Computed values

Calculations on N on Si's site next to Zn on Si's site in diamond cubic Si in Fd-3m (charge -1, C3v symmetry, local vibrational mode: the only one, 2-fold degenerate) with DFT-r2SCAN yield an ω_harm of 631 cm^-1, a harmonic mode frequency ω (64-site supercell, Brillouin zone sampled at one point) of 624 cm^-1 and a harmonic vibrational frequency with the defect's ¹⁴N replaced by ¹⁵N of 615 cm^-1.

With r²SCAN+rVV10, we obtain for the band of the antisymmetric C-H stretch of CH3 bonded to Si (4 modes per cell) at the reacting site before the step O-H* + O-SiMe2(NMe2)* → (O)2SiMe2* + HNMe2 (earlier: SiMe2(NMe2)2 binds at O-H and loses NMe2 as HNMe2) on amorphous SiO2 slab bearing 4.1 OH per square nanometer of surface (cell covering 1.5 square nanometres) (remark: such values missed their lab check in r2SCAN+rVV10; one small patch, and a learned potential made the glass) an intensity-weighted mean harmonic frequency of 3100 cm^-1, an anharmonic vibrational frequency in the Morse approximation of 2974 cm^-1 and a harmonic wavenumber after deuteration (H → D) of 2293 cm^-1.